DFT results

Q: What does HSE06 hybrid DFT give for a W-on-Hf substitution adjacent to a Sn-on-Hf substitution in monoclinic hafnium oxide in P21/c (charge +1, spin 1/2, about C1 symmetry, nucleus: Hf with 7 O at 2.04 to 2.29 Å, 3.42 Å from the atom with the most spin) (remark: hardly checked against measurements for such a metal; the isotropic part lacks core polarization)?
A: The ¹⁷⁷Hf A-tensor eigenvalue of smallest magnitude is 5.11 MHz, the principal component of A(¹⁷⁷Hf) with the second-largest magnitude is 5.71 MHz and the ¹⁷⁷Hf principal hyperfine coupling constant (largest in magnitude) is 7.15 MHz.